formula & space group & system & theory & remark & ΔE_f [eV/atom] & measured \\
\hline
HfZrTaS₆ & P312 & isolated sheet, 1-layer slab & r2SCAN+SOC & doubtful: it includes the strain energy of another functional's geometry & -1.56 & - \\
ordered La₄As₂.₅P₀.₅ & I-4 & - & r2SCAN+SOC & - & -1.54 & - \\
Sn₄Ge₄Se₅Te₃ & Pm & - & PET-MAD-S 1.6 (machine-learned potential) & doubtful: it includes the strain energy of another functional's geometry & -0.23 & - \\
Ta₂Co₁₂AlGa & I4/mmm & - & SevenNet-0 (machine-learned potential) & - & -0.22 & - \\
CaSiO₃-walstromite & - & - & r2SCAN+D3(BJ)-ATM & - & -3.30 & formation enthalpy -1630 kJ/mol (wollastonite, 298 K, derived from reaction equilibria, phase equilibrium experiments) \\
NiAs-type NbS & - & - & mBEEF & doubtful: it includes the strain energy of another functional's geometry & -0.90 & - \\
ZrPtSSe₃ & Pm & - & rVV10 & - & -0.83 & - \\
Pd₈AuSn₂ & Immm & - & MACE-MPA-0 (machine-learned potential) & - & -0.35 & - \\
LaRhPdGa₂ & P4/nmm & - & vdW-DF3-opt2 & doubtful: it includes the strain energy of another functional's geometry & -0.84 & - \\
Rb₂NiS₂ & Immm & - & PET-OMat-S (machine-learned potential) & - & -0.82 & - \\
InAu₂Sb & P4/mmm & - & PBEsol+D3(BJ) & doubtful: it includes the strain energy of another functional's geometry & -0.04 & - \\
Cs₂Ni₃S₄ & Fmmm & - & TM & - & -0.82 & - \\